compound, space group, system, functional, remark, result
γ-InSe (R3m) with As on 3.12% of the Se sites (5.3×10²⁰ cm⁻³), -, "bulk layered crystal, periodic array of neutral dopants, site beside 3 In (in its layer's lower half, along z), at the undoped r2SCAN+rVV10 lattice, site symmetry 3m", r2SCAN on r2SCAN+rVV10 geometries, "not checked against measurements; another form is close in energy, and other methods may prefer it", Δ(EV − EF) due to SOC for the undoped host with rigid bands at the same hole concentration p 0.013 eV
"C dangling bond (backed by three Si, a C adatom over a second-layer C) with added NH2 near the interface of SiO2 on the polar faces of 4H-SiC", -, "0.4 Å from interface 1 on the amorphous SiO₂ side, Si-face (0001) 4H-SiC/SiO₂ interface", TASK, one site in one model; shallow levels aren't counted; a lower structure may be missing; the passivant also bonds to other atoms; the defect moves or rebonds away from this site; its depth differs with its charge, trap charge state in equilibrium with EF at Ev of 4H-SiC 2 e; lowest-formation-energy charge state at the 4H-SiC conduction band minimum 0.00 e
methyl-terminated OSG (SiCOH) with Me/Si = 1.0 (Si₂₂C₂₂O₃₃H₆₆ cell), -, "reaction Si-CH3 + H2S → Si-SH + CH4 of one molecule with one Si-CH3 bond, in the TS for one 1.85 Å bond picked for low TS energy, with 2 O and 2 C on the attacked Si and 3 H and 1 Si on the leaving C, whose other bonds make 111°, 111° and 113° with the reacting bond", r2SCAN+rVV10, the glass is a bond-switching model, net Bader charge of the silicon atom under attack 2.97 e; Bader charge q(C) of the leaving atom -0.51 e; AIM charge on the sulfur atom from the reactant molecule -0.46 e; Bader charge on the transferred H atom 0.15 e
SiFN(CH₃)₂(a) → SiN(CH₃)₂(a) + F(a) on Ti₅Si₃(0001)-Si/Ti, -, -, optB88-vdW//rev-vdW-DF2, "the same calculation in rev-vdW-DF2 missed its lab check; the program warned about an electronic state; the barrier may be too low, as DFT didn't follow the whole path", energy barrier for the surface reaction from the adsorbed initial state 0.30 eV
AlN, -, "V_N-Zr_Al complex, charge +1, spin 1/2, about Cs symmetry, nucleus: N with 4 Al at 1.88 to 1.89 Å, 3.7 Å from the atom with the most spin, mean of 2 alike", r2SCAN on HSE06 geometries, in a test radical the isotropic part was over 25% off the all-electron value, isotropic ¹⁴N hfcc 10.7 MHz; dipolar hyperfine coupling T of ¹⁴N (A∥ = A_iso + 2T) 1.55 MHz
monoclinic HfO₂, "P2₁/c, no. 14", "Ti_Hf-S_O complex, charge -2, spin 1, on the O site with 3 Hf at a mean 2.08 Å, about C1 symmetry, nucleus: Hf with 6 O at 2.05 to 2.32 Å and 1 S at 2.36 Å, 4.42 Å from the atom with the most spin", DFT-HSE06, -, N↑ − N↓ in the atom's Voronoi cell 0.014 electrons; Nd↑ − Nd↓ in the atom's PAW sphere 0.012 electrons
clean NiSi(010) slab (Miller indices referred to the Pnma cell with b shortest), -, "In atom (bonded to Cl, and to Si of the surface) of intact adsorbed InCl3, coverage 0.89 × 10¹⁴ cm⁻²", r2SCAN ΔSCF on r2SCAN+rVV10 geometries, "its lab check passed, but had no case like this; the thin slab distorts; the surface is metastable, as it has a lower form; partly dissociated, with a bond stretched by over 18%; its calibration, in a metal, may not carry over; at best metastable, as a reacted form is lower", "binding energy of the In 3d5/2 photoemission line (zero at the Fermi level, calibrated using one measured line) 444.42 eV"
amorphous phase of In-Ga-Zn-O with 1:4:1 cation stoichiometry, -, "Zn atom (bonded to 4 O; to 5 O without the defect; 2.07 Å from the defect) at an O vacancy holding two H (charge 0; as two H on metals; the missing O was bonded to 1 In, 1 Ga and 1 Zn; nearest metals Ga at 1.7 Å, Zn at 2.1 Å, In at 2.3 Å, Ga at 3.3 Å and Ga at 3.7 Å)", DFT-r2SCAN, not checked against measurements; a learned potential made the glass; with the core hole its sign may differ, "initial-state Zn 1s binding energy relative to the average for zinc in the defect-free film 0.40 eV; ΔEB(Zn 1s, initial state) with respect to the same site in the defect-free cell 0.51 eV"